First-principles data

1. beta-Si3N4 in P63/m, interstitial Si, charge +2, C1 symmetry: r2SCAN mean Si–N distance (defect Si to 2 N neighbours) 2.077 Å, total spin moment m_spin 0 Bohr magnetons